crystal & space group & case & functional & remark & result \\
\hline
Ag3BiTe4 & I-42m, tetragonal & - & DFT (r2SCAN) & - & softest optical mode frequency at q = 0 (negative if unstable) 29.28 cm-1 \\
CdI2-type Se2Sn & - & +2.25% shear strain between [11-20] and [0001] & r²SCAN+D3(BJ) & - & softest optical mode frequency at q = 0 (negative if unstable) 121.8 cm-1 \\
CsRbSn2O3 & R-3m & -0.8% biaxial strain in the (10-10) plane & SCAN+rVV10 & - & E(ε) − E(0) 0.750 meV atom⁻¹; average in-plane stress (tensile positive) -0.475 GPa \\
Ta3Ru & P4/mmm & - & mBEEF & - & mean atomic volume 16.3 Å³ per atom \\
V6AlSb & Pm-3 & - & WC & - & electronic density of states near the Fermi level (within about 0.2 eV) 1.609 states/eV per atom \\
Ti2V2CN & Imm2 & - & hybrid DFT (HSE06) & - & electronic density of states near the Fermi level (within about 0.2 eV) 0.299 states/eV per atom \\
Zn4SSe2Te & Pmm2 & - & PBEsol+U & - & electron effective mass m* 0.13 m₀ \\
CaCu2O4 & Pmna, orthorhombic & - & PET-OMAD-S (machine-learned potential) & without LO-TO splitting & highest-frequency Γ mode without LO–TO splitting 701 cm-1 \\
Ba4ClFN2 & R-3m, rhombohedral & - & DFT (PBEsol) & - & elastic stiffness coefficient c13 33.87 GPa; elastic stiffness coefficient c33 77.80 GPa; elastic stiffness coefficient c44 22.25 GPa; Voigt-Reuss-Hill Poisson ratio ν_VRH 0.305; longitudinal wave speed c_L in a polycrystal 3.829 km/s; transverse sound velocity v_t of the polycrystalline aggregate 2.029 km/s \\
AgCa3Ga2 & P4/mmm, tetragonal & - & DFT (PBEsol) & - & electron-phonon resistivity at 300 K 29.7 micro-ohm cm \\
ordered YSc0.5In0.5N2 & Pmmm, orthorhombic & - & r²SCAN+SOC & - & theoretical bandgap energy 1.10 eV \\
MgSeTe2Zn2 & P3m1, trigonal & - & DFT (LDA) & - & reciprocal of the direction-averaged inverse hole effective mass 0.242 m₀; Hill-averaged shear modulus G_H 20.80 GPa; modulus of elasticity (Hill average) 55.13 GPa; elastic stiffness coefficient c11 84.11 GPa; elastic stiffness coefficient c12 36.48 GPa \\
InPt2Zn & Pmm2, orthorhombic & - & hybrid DFT (HSE06) & without LO-TO splitting & highest-frequency Γ mode without LO–TO splitting 189 cm-1 \\
Al3SnTa2 & Fmmm, orthorhombic & - & DFT (r2SCAN) & - & softest optical mode frequency at q = 0 (negative if unstable) 49.57 cm-1 \\
AlLa2Te & Cmcm, orthorhombic & - & r²SCAN+D4 & - & heat of formation -1.12 eV atom⁻¹ \\
ordered Ga0.75Al0.25Sb & Amm2, orthorhombic & -1.2% uniaxial strain along [001] & HSEsol & - & mean atomic volume 28.1 Å³ per atom \\
Sb2ZrO5 & Cmc21 & - & SevenNet-0 (machine-learned potential) & without LO-TO splitting & highest-frequency Γ mode without LO–TO splitting 737 cm-1 \\
ordered ScRhTe0.25S0.75 & P-43m, cubic & - & hybrid DFT (HSE06) & doubtful: it includes the strain energy of another functional's geometry & formation energy referenced to the F-43m phases of ScRhTe and ScRhS 40.74 meV atom⁻¹ \\
Ga4PN3 & Cm & - & hybrid DFT (HSE06) & - & theoretical bandgap energy 0.50 eV \\
ordered Ge0.5Si0.5O2 & Cmmm, orthorhombic & - & MN12-SX & - & theoretical bandgap energy 5.21 eV \\
CdCl6Cs2Sr & Fm-3m, cubic & - & WC & - & theoretical bandgap energy 4.02 eV \\
AgGe2H6Na & Pm, monoclinic & - & SCAN0 & - & theoretical bandgap energy 3.39 eV \\
NaZnAs & P-6m2 & - & hybrid DFT (HSE06) & - & theoretical minimum direct band gap 1.007 eV \\
SiZn & R-3m, rhombohedral & on the lattice of ZnAl & hybrid DFT (HSE06) & - & electronic density of states near the Fermi level (within about 0.2 eV) 0.315 states/eV per atom \\